Simulation summary

baddeleyite (ZrO<sub>2</sub>), substitutional Bi impurity at the Zr site, total spin moment of 0 μB in the +1 charge state and 1 μB in the 0 charge state / HISS (remark: one charge is never the lowest (negative U); such values missed their lab check) / vertical photoluminescence energy for electron capture at charge +1: 2.14 eV / vertical absorption energy for exciting an electron from the defect at charge 0 to the conduction band: 4.63 eV
monoclinic HfO<sub>2</sub>, pair made of a substitutional W impurity at the Hf site and a substitutional Si impurity at the Hf site, spin-polarized, total moment 1 μB at charge state -1 and 2 μB at charge state -2, not the lowest-energy structure but a metastable one at charge state -2 / HSE06 (remark: may be a broken-symmetry spin state; the host also self-traps holes; such energies were too low in their lab check) / vertical emission energy for radiative hole capture at charge state -2: 3.85 eV
alpha-Al2O3 (space group R-3c), interstitial Mo, net spin 1 μB at charge -1 and 0 μB at charge -2 / HISS (remark: one charge is never the lowest (negative U); such values missed their lab check) / vertical photoluminescence energy for electron capture at charge -1: 0.81 eV / vertical absorption energy for exciting an electron from the defect at charge -2 to the conduction band: 3.05 eV / vertical emission energy for radiative hole capture at charge state -2: 6.40 eV / vertical valence-band-to-defect transition energy, initial charge -1: 8.63 eV
3C-SiC, substitutional Cl impurity at the C site, total spin moment of 1 μB in the +2 charge state and 0 μB in the +1 charge state / r2SCAN (remark: such energies were too low in their lab check) / vertical photoluminescence energy for electron capture at charge +2: 0.31 eV / vertical absorption energy for exciting an electron from the defect at charge +1 to the conduction band: 0.55 eV / vertical emission energy for radiative hole capture at charge state +1: 1.18 eV / vertical valence-band-to-defect transition energy, initial charge +2: 1.42 eV
AlN, pair made of a vacancy on the N sublattice and a substitutional Ca impurity at the Al site, total spin moment of 0 μB in the 0 charge state and 1 μB in the -1 charge state / r2SCAN (remark: such energies were too low in their lab check) / vertical photoluminescence energy for electron capture at charge 0: 0.13 eV / vertical absorption energy for exciting an electron from the defect at charge -1 to the conduction band: 1.71 eV / vertical emission energy for radiative hole capture at charge state -1: 3.19 eV / vertical valence-band-to-defect transition energy, initial charge 0: 4.78 eV
bixbyite In<sub>2</sub>O<sub>3</sub> (space group Ia-3), pair made of a vacancy on the In sublattice and a substitutional Sn impurity at the In site, In sites: CN = 6 to O, d<sub>avg</sub> = 2.18 Å, and CN = 6 to O, d<sub>avg</sub> = 2.19 Å, M = 1 μB (q = +1), 0 μB (q = 0) / DD-r2SCAN (remark: one charge is never the lowest (negative U); the host also self-traps holes; such values missed their lab check) / vertical emission energy for radiative hole capture at charge state 0: 0.85 eV
HfZrO4 (space group Pc), Sc on Hf's site next to a vacancy of O, on the O site with 2 Hf + 2 Zr neighbours at a mean 2.19 Å, net spin 0 μB at charge -1 and 1 μB at charge -2 / r2SCAN (remark: the pair isn't bound at some charges; the host also self-traps holes; such energies were too low in their lab check) / vertical emission energy for radiative hole capture at charge state -2: 3.72 eV
wurtzite GaN (space group P63mc), Mg on Ga's site next to a vacancy of Ga, net spin 0 μB at charge 0 and 1 μB at charge -1, in a metastable form at charge -1 / r2SCAN (remark: the spin is unsure; a lower electronic state was found; such energies were too low in their lab check) / vertical photoluminescence energy for electron capture at charge 0: 0.18 eV / vertical absorption energy for exciting an electron from the defect at charge -1 to the conduction band: 1.91 eV / vertical emission energy for radiative hole capture at charge state -1: 0.46 eV / vertical valence-band-to-defect transition energy, initial charge 0: 2.18 eV